Computed values

tetragonal BiSn₃Ni₁₂ (P4/mmm) by LDA (VWN) => density of states within about 0.4 eV of the Fermi level 0.624 states/eV per atom
triclinic SnHfSe₄ (P1̄) by r2SCAN => density of states within about 0.4 eV of the Fermi level 0.235 states/eV per atom
Ge2SbSe3 (P-1) by HSE06 => density of states within about 0.4 eV of the Fermi level 0.185 states/eV per atom
Nb5Te4 (I4/m), N substituting for Te, 1 in 12 by HSE06 => density of states within about 0.4 eV of the Fermi level 0.428 states/eV per atom
triclinic SnPd₈As₂ (P1̄) by r2SCAN => density of states within about 0.4 eV of the Fermi level 0.380 states/eV per atom
V3S4 (P63/m), C substituting for S (4-fold site), 1 in 16 by r2SCAN => density of states within about 0.4 eV of the Fermi level 0.519 states/eV per atom
tetragonal Al₅RhY (P4/mmm) by LDA (remark: doubtful) => density of states within about 0.4 eV of the Fermi level 0.251 states/eV per atom
Sc2AuGa3 (P3m1) by HSE06 => density of states within about 0.4 eV of the Fermi level 0.198 states/eV per atom
MnSb2 (Pa-3), (111) surface, 3.7 Å film by HSE06 => density of states within about 0.4 eV of the Fermi level 0.322 states/eV per atom, spin polarisation near the Fermi level -11.13 %, largest spin moment on one atom 3.954 μB
tetragonal Ni₆Pt₃FeMn₂ (P4/mmm), Co substitutional on Ni (CoNi) (next to 4 Mn, 4 Ni and 4 Pt), 1 in 24 by PBEsol => density of states within about 0.4 eV of the Fermi level 0.962 states/eV per atom, spin polarisation near the Fermi level -5.49 %, net spin moment of the cell 58.81 μB, largest spin moment on one atom 3.359 μB
orthorhombic ZnCa (Cmcm), neutral interstitial Ca (Caᵢ), 24-atom cell by r2SCAN+D4 => density of states within about 0.4 eV of the Fermi level 0.674 states/eV per atom
monoclinic Zr₂Hf₃C₂N₃ (C2/m), Bi substitutional on Hf (BiHf) (next to 3 C and 3 N), 1 in 9 by r2SCAN+SOC => density of states within about 0.4 eV of the Fermi level 0.223 states/eV per atom
rhombohedral Al₂GaPt₄Y (R3̄m), Pb substitutional on Ga (PbGa), 1 in 4 by HSE06 => density of states within about 0.4 eV of the Fermi level 0.205 states/eV per atom
tetragonal AlCoIrTi (P4mm), Ni substitutional on Ir (NiIr), 1 in 8 by r2SCAN => density of states within about 0.4 eV of the Fermi level 0.660 states/eV per atom
tetragonal PdRuYSi₂ (I4̄m2), neutral Y-on-Ru antisite defect (YRu), 25-atom cell by TM => density of states within about 0.4 eV of the Fermi level 0.374 states/eV per atom
monoclinic Al₃Ag₂La₂ (C2/m), Si substitutional on Al (SiAl) (5-fold site), 1 in 12 by r2SCAN+rVV10 => density of states within about 0.4 eV of the Fermi level 0.557 states/eV per atom
cubic Co₄RhNb (F4̄3m), neutral Co-on-Rh antisite defect (CoRh), 24-atom cell by HSE06 => density of states within about 0.4 eV of the Fermi level 0.472 states/eV per atom, spin polarisation near the Fermi level -37.12 %, net spin moment of the cell 30.66 μB, largest spin moment on one atom 2.053 μB
tetragonal Nb₅Se₄ (I4/m), Ce substitutional on Nb (CeNb) (12-fold site), 1 in 15 by r2SCAN => density of states within about 0.4 eV of the Fermi level 0.598 states/eV per atom
BaV2P2 (I4/mmm), C substituting for P, 1 in 10 by r2SCAN+SOC => density of states within about 0.4 eV of the Fermi level 0.636 states/eV per atom
tetragonal Bi₂Pd₉Pt (P4/mmm), Zn substitutional on Pd (ZnPd) (site 2 of 4), 1 in 18 by HSE03 => density of states within about 0.4 eV of the Fermi level 0.464 states/eV per atom
orthorhombic Al₄Ni₂Ru₃Nb (Amm2), neutral Nb vacancy (VNb), 40-atom cell by OFR2 => density of states within about 0.4 eV of the Fermi level 0.336 states/eV per atom
Ta9Nb2 (C2/m) by HSE06 => density of states within about 0.4 eV of the Fermi level 1.090 states/eV per atom
rhombohedral Al₆Ti₇ (R3̄m), neutral Ti vacancy (VTi) (14-fold site), 52-atom cell by LDA => density of states within about 0.4 eV of the Fermi level 0.915 states/eV per atom
LaZnSi (I-4m2), neutral La interstitial, 30-atom cell by r2SCAN => density of states within about 0.4 eV of the Fermi level 0.414 states/eV per atom